DFT-r2SCAN predicts that Pd6Cu5P [Immm, #71] has a reflectance at a wavelength of 450 nm of 51 %, a reflectance at a wavelength of 550 nm of 59 %, a reflectance at a wavelength of 633 nm of 63 % and a reflectance at a wavelength of 650 nm of 63 %.
DFT-r2SCAN predicts that Pd2AuGa [P4/mmm, #123] has a reflectance at a wavelength of 450 nm of 57 %, a reflectance at a wavelength of 550 nm of 65 %, a reflectance at a wavelength of 633 nm of 67 % and a reflectance at a wavelength of 650 nm of 67 %.
DFT-r2SCAN gives Pd2PtAu [R3m, #160] a reflectance at a wavelength of 450 nm of 65 %, a reflectance at a wavelength of 550 nm of 67 %, a reflectance at a wavelength of 633 nm of 68 % and a reflectance at a wavelength of 650 nm of 69 %.
DFT-r2SCAN predicts that AgIn2Sn [P-3m1, #164] has a reflectance at a wavelength of 450 nm of 80 %, a reflectance at a wavelength of 550 nm of 81 %, a reflectance at a wavelength of 633 nm of 83 % and a reflectance at a wavelength of 650 nm of 84 %.
DFT-r2SCAN gives Sc2RuB6 [Pbam] a reflectance at a wavelength of 450 nm of 49 %, a reflectance at a wavelength of 550 nm of 47 %, a reflectance at a wavelength of 633 nm of 50 % and a reflectance at a wavelength of 650 nm of 50 %.
DFT-r2SCAN gives Mg2Ag7Sn2Bi [Cmmm, #65] a reflectance at a wavelength of 450 nm of 62 %, a reflectance at a wavelength of 550 nm of 65 %, a reflectance at a wavelength of 633 nm of 67 % and a reflectance at a wavelength of 650 nm of 68 %.
DFT-r2SCAN gives Sr2AgSn [Fm-3m, #225] a reflectance at a wavelength of 450 nm of 58 %, a reflectance at a wavelength of 550 nm of 42 %, a reflectance at a wavelength of 633 nm of 51 % and a reflectance at a wavelength of 650 nm of 52 %.
DFT-r2SCAN predicts that VRu2Pt [P4/mmm, #123] has a reflectance at a wavelength of 450 nm of 71 %, a reflectance at a wavelength of 550 nm of 72 %, a reflectance at a wavelength of 633 nm of 69 % and a reflectance at a wavelength of 650 nm of 68 %.
r²SCAN+U predicts that Sr2NiRuO6 [I4/m, #87] has a reflectance at a wavelength of 450 nm of 38 %, a reflectance at a wavelength of 550 nm of 36 %, a reflectance at a wavelength of 633 nm of 30 % and a reflectance at a wavelength of 650 nm of 29 %.
DFT-r2SCAN predicts that SrMgAu2In [I-4m2, #119] has a reflectance at a wavelength of 450 nm of 54 %, a reflectance at a wavelength of 550 nm of 69 %, a reflectance at a wavelength of 633 nm of 79 % and a reflectance at a wavelength of 650 nm of 79 %.
DFT-r2SCAN predicts that ordered SrGa1.5Al2.5 [Ibam, #72] has a reflectance at a wavelength of 450 nm of 64 %, a reflectance at a wavelength of 550 nm of 59 %, a reflectance at a wavelength of 633 nm of 58 % and a reflectance at a wavelength of 650 nm of 57 %.
DFT-r2SCAN gives Sr2AlGe2 [C2/m, #12] a reflectance at a wavelength of 450 nm of 43 %, a reflectance at a wavelength of 550 nm of 42 %, a reflectance at a wavelength of 633 nm of 40 % and a reflectance at a wavelength of 650 nm of 39 %.
DFT-r2SCAN predicts that CaMgNi4 [F-43m, #216] has a reflectance at a wavelength of 450 nm of 50 %, a reflectance at a wavelength of 550 nm of 62 %, a reflectance at a wavelength of 633 nm of 64 % and a reflectance at a wavelength of 650 nm of 64 %.
DFT-r2SCAN predicts that ScPd5Au2 [Pbam] has a reflectance at a wavelength of 450 nm of 56 %, a reflectance at a wavelength of 550 nm of 56 %, a reflectance at a wavelength of 633 nm of 61 % and a reflectance at a wavelength of 650 nm of 61 %.
DFT-r2SCAN predicts that Ca5AuGa4 [P4/mmm] has a reflectance at a wavelength of 450 nm of 48 %, a reflectance at a wavelength of 550 nm of 64 %, a reflectance at a wavelength of 633 nm of 71 % and a reflectance at a wavelength of 650 nm of 72 %.
DFT-r2SCAN predicts that La3RhIn3Pb2 [P-62m] has a reflectance at a wavelength of 450 nm of 53 %, a reflectance at a wavelength of 550 nm of 48 %, a reflectance at a wavelength of 633 nm of 51 % and a reflectance at a wavelength of 650 nm of 52 %.
DFT-r2SCAN gives Au4SnSb [P1, #1] a reflectance at a wavelength of 450 nm of 69 %, a reflectance at a wavelength of 550 nm of 68 %, a reflectance at a wavelength of 633 nm of 68 % and a reflectance at a wavelength of 650 nm of 68 %.
DFT-r2SCAN predicts that YPd4Ag [F-43m, #216] has a reflectance at a wavelength of 450 nm of 58 %, a reflectance at a wavelength of 550 nm of 56 %, a reflectance at a wavelength of 633 nm of 57 % and a reflectance at a wavelength of 650 nm of 57 %.
DFT-r2SCAN gives CuAuSn [I4/mmm, #139] a reflectance at a wavelength of 450 nm of 69 %, a reflectance at a wavelength of 550 nm of 77 %, a reflectance at a wavelength of 633 nm of 79 % and a reflectance at a wavelength of 650 nm of 79 %.
DFT-r2SCAN gives CaPd2Ga2 [I4/mmm] a reflectance at a wavelength of 450 nm of 54 %, a reflectance at a wavelength of 550 nm of 70 %, a reflectance at a wavelength of 633 nm of 73 % and a reflectance at a wavelength of 650 nm of 74 %.
DFT-r2SCAN predicts that Fe3Ge [Pmmn, #59] has a reflectance at a wavelength of 450 nm of 50 %, a reflectance at a wavelength of 550 nm of 54 %, a reflectance at a wavelength of 633 nm of 55 % and a reflectance at a wavelength of 650 nm of 55 %.
r²SCAN+rVV10 gives In3Te [Imma] a reflectance at a wavelength of 450 nm of 69 %, a reflectance at a wavelength of 550 nm of 66 %, a reflectance at a wavelength of 633 nm of 63 % and a reflectance at a wavelength of 650 nm of 62 %.
DFT-r2SCAN gives ZrGeAs [Pnma, #62] a reflectance at a wavelength of 450 nm of 52 %, a reflectance at a wavelength of 550 nm of 47 %, a reflectance at a wavelength of 633 nm of 44 % and a reflectance at a wavelength of 650 nm of 44 %.
r²SCAN+rVV10 gives Sc3Bi2Sb [Immm, #71] a reflectance at a wavelength of 450 nm of 47 %, a reflectance at a wavelength of 550 nm of 46 %, a reflectance at a wavelength of 633 nm of 46 % and a reflectance at a wavelength of 650 nm of 46 %.
DFT-r2SCAN predicts that Ir2Ge3 [R-3c] has a reflectance at a wavelength of 450 nm of 47 %, a reflectance at a wavelength of 550 nm of 46 %, a reflectance at a wavelength of 633 nm of 47 % and a reflectance at a wavelength of 650 nm of 46 %.
DFT-r2SCAN predicts that YIrIn2 [Cmcm] has a reflectance at a wavelength of 450 nm of 51 %, a reflectance at a wavelength of 550 nm of 51 %, a reflectance at a wavelength of 633 nm of 51 % and a reflectance at a wavelength of 650 nm of 51 %.
DFT-r2SCAN gives Mn2CrGa [P4/mmm, #123] a reflectance at a wavelength of 450 nm of 46 %, a reflectance at a wavelength of 550 nm of 50 %, a reflectance at a wavelength of 633 nm of 53 % and a reflectance at a wavelength of 650 nm of 54 %.
DFT-r2SCAN predicts that LaIr2P [P6222] has a reflectance at a wavelength of 450 nm of 53 %, a reflectance at a wavelength of 550 nm of 54 %, a reflectance at a wavelength of 633 nm of 53 % and a reflectance at a wavelength of 650 nm of 52 %.
DFT-r2SCAN gives Ca3Pt2Si4 [C2/m, #12] a reflectance at a wavelength of 450 nm of 42 %, a reflectance at a wavelength of 550 nm of 43 %, a reflectance at a wavelength of 633 nm of 50 % and a reflectance at a wavelength of 650 nm of 51 %.
DFT-r2SCAN gives LaNi2Sn [Pnma] a reflectance at a wavelength of 450 nm of 48 %, a reflectance at a wavelength of 550 nm of 53 %, a reflectance at a wavelength of 633 nm of 56 % and a reflectance at a wavelength of 650 nm of 56 %.
DFT-r2SCAN gives CrMnFe2 [P4mm, #99] a reflectance at a wavelength of 450 nm of 52 %, a reflectance at a wavelength of 550 nm of 56 %, a reflectance at a wavelength of 633 nm of 56 % and a reflectance at a wavelength of 650 nm of 57 %.
DFT-r2SCAN gives Y3Zn9Sn2 [Immm, #71] a reflectance at a wavelength of 450 nm of 56 %, a reflectance at a wavelength of 550 nm of 55 %, a reflectance at a wavelength of 633 nm of 57 % and a reflectance at a wavelength of 650 nm of 59 %.